DFT results

Formula & Case & Method & Remark & W 4f7/2 core-level binding energy relative to E$_F$ (calibrated against one experimental peak) [eV] & Tungsten 4f7/2 core-electron binding energy shift (ΔCEBE) from the same level in the substrate [eV] \\
\hline
bare W(110) slab & surface W atom (bonded to 10 W, and to Si of the adsorbate; level with the adsorbate-free surface's top heavy atom) beside reacted SiMe3Cl (split into C3H9Si (on W) and Cl (on W)), adsorbate coverage of 0.88 per nm² & PBEsol ΔSCF on r²SCAN+rVV10 geometries & its lab check passed, but had no case like this; other products may be lower & 31.08 & -0.31 \\